First-principles data

Q: What does HSE06 give for the neutral palladium vacancy in Cs2PdH4 (No. 136) (28 atoms per supercell)?
A: The average outward relaxation of the first-neighbor shell around the defect is -0.596 Å and the largest displacement magnitude among host-lattice atoms is 2.497 Å.

Task: estimate the MEAM (force field) result for Co4Pd (No. 166).
Answer: lowest optical phonon frequency at Γ (imaginary shown as negative) 88.24 cm^-1

Task: estimate the rev-vdW-DF2 result for Zr6CoGa2 (P-62m).
Answer: density of electronic states g(E) within roughly 0.4 eV on either side of the Fermi level 1.111 states/eV per atom

Task: estimate the PBEsol result for gadolinium incorporated on the molybdenum sublattice in VMoO5 (No. 85) (on 1 of 4 sublattice sites).
Answer: spin polarization P close to the Fermi level -0.89 %, cell spin magnetic moment 7.038 μB and largest local magnetic moment (spin contribution) 6.815 μB

Q: What does HSE06 give for Ta3W2Mo3 (R-3m)?
A: The density of electronic states g(E) within roughly 0.4 eV on either side of the Fermi level is 0.474 states/eV per atom.

Q: What does HSE06 give for TcP3(010) surface (No. 62) (t_film = 7.7 Å)?
A: The computed energy band gap is 0.0 eV.

Q: What does HSE06 give for the neutral silicon vacancy in CrSi (No. 129) (32 atoms per supercell)?
A: The density of electronic states g(E) within roughly 0.4 eV on either side of the Fermi level is 0.328 states/eV per atom.

Task: estimate the PBEsol result for the (11-20) surface of Ag4Al3 (R3m) (5.8 Å film) (remark: doubtful).
Answer: density of electronic states g(E) within roughly 0.2 eV on either side of the Fermi level 0.292 states/eV per atom

Q: What does HSE06 give for NaBC(11-20) surface (No. 194) (t_film = 8.4 Å)?
A: The electron affinity is 1.4 eV.

Task: estimate the r²SCAN result for SrNiSiN(100) surface (No. 129) (t_film = 3.7 Å).
Answer: mean nearest-neighbor separation 2.005 Å, film thickness measured between the outermost atomic centers 1.952 Å and shortest interatomic contact 1.663 Å

Q: What does r²SCAN+rVV10 give for TiZn6(0001) surface (No. 166) (t_film = 6.9 Å)?
A: The vacuum work function is 4.1 eV.

Task: estimate the BEEF-vdW result for the neutral hydrogen interstitial in MgIr2In (No. 123) (relative to the pure elements, supercell of 32 atoms) (remark: doubtful: it includes the strain energy of another functional's geometry).
Answer: defect formation enthalpy ΔH_f 0.2 eV

Task: estimate the HSEsol result for Ir2BiSbSe2 (P21) (remark: doubtful: it includes the strain energy of another functional's geometry).
Answer: E_mix (ref. IrBiSe and IrSbSe, both P213) 6.079 meV atom⁻¹

Task: estimate the PBEsol result for InSbSe2(11-20) surface (No. 166) (t_film = 6.2 Å).
Answer: surface formation energy 0.5 J m-2

Q: What does PBEsol give for the (100) surface of Mg2AgAlSe4 (I-42m) (14.9 Å film)?
A: The surface formation energy is 0.7 J m-2.

Q: What does MS0 give for the neutral zinc vacancy (site 8 of 8) in ordered ZnS0.125Se0.875 (No. 156) (relative to the pure elements, supercell of 48 atoms) (remark: doubtful: it includes the strain energy of another functional's geometry)?
A: The defect formation enthalpy ΔH_f is 3.9 eV.

Q: What does HSE12s give for Sc3Rh(010) surface (No. 62) (t_film = 4.2 Å) (remark: doubtful: it includes the strain energy of another functional's geometry)?
A: The surface formation energy is 1.3 J m-2.

Q: What does HSE06+D3 give for ZrSOI2 (No. 2)?
A: The computed energy band gap is 3.0 eV.

Task: estimate the LDA result for the (001) surface of ZrNiGe (Pnma) (14.6 Å film).
Answer: vacuum work function 3.7 eV

Q: What does r²SCAN give for Hf2MoRu(110) surface (No. 123) (t_film = 4.6 Å)?
A: The mean nearest-neighbor separation is 2.646 Å, the film thickness measured between the outermost atomic centers is 2.477 Å and the shortest interatomic contact is 2.645 Å.

Q: What does PBEsol give for a neutral cobalt-on-platinum antisite (site 1 of 5) in MoCoPt14 (No. 123) (relative to the pure elements, supercell of 32 atoms)?
A: The defect formation enthalpy ΔH_f is -0.1 eV.

Q: What does r²SCAN give for a neutral Ta vacancy (site 2 of 4) in Ta4WC2N3 (P3m1) (40-atom cell, from the pure elements)?
A: The defect formation enthalpy ΔH_f is 4.0 eV.

Task: estimate the r²SCAN result for the (010) surface of Y3Sn7 (Cmmm) (13.1 Å film).
Answer: surface formation energy 1.1 J m-2

Task: estimate the BEEF-vdW result for SrFeCoSi2 (I-4m2) (remark: doubtful: it includes the strain energy of another functional's geometry).
Answer: formation enthalpy -0.4 eV per atom